DFT results

DFT (PBEsol) predicts that Mo3PtNi2 in Cmmm has a crystallographic density Dx of 12.28 g cm⁻³, a ⟨dNN⟩ of 2.603 angstrom, an a of 3.725 angstrom, a lattice constant b of 11.06 angstrom, a c of 3.940 angstrom and a Mo-site bond length averaged over the 12 nearest neighbours of 2.677 angstrom.
r2SCAN+D3(BJ) gives La₂GeCl₂ in R3̄m a volume of 30.6 Å³ per atom.
MACE-MPA-0 (machine-learned potential) predicts that Al₄Co₅ in I4/mmm (remark: doubtful: the cell is unstable against strain in DFT) has a second-order elastic constant C11 of 103.0 GPa, a second-order elastic constant C12 of 240.7 GPa, a second-order elastic constant C13 of 145.4 GPa, a second-order elastic constant C33 of 211.0 GPa and a second-order elastic constant C44 of 131.5 GPa.
B1WC gives Ga₃B₂As₅ in Imm2 a computed electronic band gap of 1.35 eV.
HSE06 hybrid DFT gives CeAs5 in P21/m (on the lattice of CeP5) a D(E) averaged from about 0.4 eV below to about 0.4 eV above EF of 0.465 states/eV per atom.
DFT (PBEsol) predicts that MgFePd₆ in Fmm2 has a volume of 14.5 Å³ per atom.
PBEsol+SOC predicts that C₄H₁₀Br₂CuN₁₀ in P1̄ (at 8 GPa) has a computed electronic band gap of 0.57 eV.
DFT (PBEsol) predicts that Ti₃Ag₂Al in P4/mmm has a D(E) averaged from about 0.2 eV below to about 0.2 eV above EF of 1.110 states/eV per atom, a shear modulus (VRH average) of 50.64 GPa, a Young's modulus (Voigt–Reuss–Hill average) of 134.0 GPa, a second-order elastic constant C11 of 161.9 GPa, a second-order elastic constant C12 of 107.2 GPa and a second-order elastic constant C13 of 103.2 GPa.
MS1 predicts that Hf2ZrN in Cmmm has an enthalpy of formation of -0.98 eV atom⁻¹.
SevenNet-0 (machine-learned potential) predicts that Ru₃Cd₇ in Im3̄m has a shear modulus (VRH average) of 19.77 GPa, a Young's modulus (Voigt–Reuss–Hill average) of 54.09 GPa, a second-order elastic constant C11 of 113.2 GPa, a second-order elastic constant C12 of 45.86 GPa, a second-order elastic constant C44 of 13.63 GPa and an isotropic Poisson ratio (VRH) of 0.368.
optB86b-vdW gives PdAg₄Zn₄ in I4/mmm a computed electronic band gap of 0.00 eV.
WC gives Ni2CuSn4 in R-3m (on the lattice of Ni2AuSn4) a D(E) averaged from about 0.2 eV below to about 0.2 eV above EF of 0.415 states/eV per atom.
optB86b-vdW gives URh₂Si₂ in I4/mmm a net magnetization of 0.00 Bohr magnetons per atom.
DFT (PBEsol) gives Mg2WMo in P4mm an enthalpy of formation of 0.29 eV atom⁻¹.
r2SCAN meta-GGA predicts that Cd₂SnS₃ in C2/m (C2/m order) has an enthalpy of formation of -0.63 eV atom⁻¹.
PET-OMat-S (machine-learned potential) predicts that Ga₅AlAs₄Sb₂ in P3m1 (-1.2% biaxial strain in the (0001) plane) has an E_strain of 3.001 meV per atom and an avg. in-plane stress (+ = tension) of -1.567 GPa.
HSE06 hybrid DFT gives orthorhombic lanthanum lutetium oxide an enthalpy of formation of -3.66 eV atom⁻¹.
mBEEF gives C₇H₈N₄Te in P2₁ (-2% biaxial strain in the (010) plane) (remark: doubtful) an average electron effective mass of 5.12 m_e.
DFT (PBEsol) predicts that K3Zn2F7 in I4/mmm has an onset of the high-absorption region (α ≥ 10/μm) of 5.971 eV, an optical reflectivity at a wavelength of 589 nm of 4.456 %, a refractive index at 589 nm of 1.535, an extinction coefficient k at 589 nm of 0.000, a refractive index at 193 nm of 1.766 and an extinction coefficient k at 193 nm of 0.245.
HSE06 hybrid DFT predicts that ordered Rb₀.₅K₀.₅P₃ in I422 has an a of 7.785 angstrom, a c of 8.900 angstrom, a crystallographic density Dx of 1.911 g cm⁻³ and a ⟨dNN⟩ of 2.360 angstrom.
SevenNet-l3i5 (machine-learned potential) predicts that GdCdGa in P6₃/mmc has a lowest zone-centre optic mode frequency (negative when imaginary) of -75.01 1/cm.
PET-OMat-S (machine-learned potential) predicts that CoPd₇B₄ in Amm2 has a volume of 11.6 Å³ per atom.
DFT (PBEsol) predicts that NaLiNb₂Te₄ in P3̄m1 has a computed lowest direct bandgap of 1.046 eV.
DFT (PBEsol) predicts that Ca₄Al₂Ge₂AsP in Pm has an enthalpy of formation of -0.77 eV atom⁻¹.
HSE06 hybrid DFT predicts that AuCd-type MoPt (remark: doubtful: it includes the strain energy of another functional's geometry) has an enthalpy of formation of -0.37 eV atom⁻¹.
r2SCAN meta-GGA gives Sc₂HfNiCu₂Al₃ in Amm2 (+3.6% biaxial strain in the (001) plane, other dimensions held) a computed electronic band gap of 0.00 eV.
HSE06 hybrid DFT predicts that LiNbS₃ in R3̄ has a computed electronic band gap of 1.88 eV.
revTPSS predicts that K₃SbBr₆ in Fm3̄m has a computed lowest direct bandgap of 3.015 eV.
DFT (PBEsol) gives TiTaNb in P3m1 a lowest zone-centre optic mode frequency (negative when imaginary) of 124.2 1/cm.
HSE06 hybrid DFT predicts that FePt₃Cd₂ in P4/mmm has a volume of 16.1 Å³ per atom.
DFT-LDA predicts that WTaS₄ in P6̄m2 has an enthalpy of formation of -1.13 eV atom⁻¹.
MACE-MPA-0 (machine-learned potential) gives PtPd₂Ni₆ in C2/m (remark: without LO-TO splitting) a maximum zone-center phonon frequency (no LO-TO splitting) of 232 1/cm.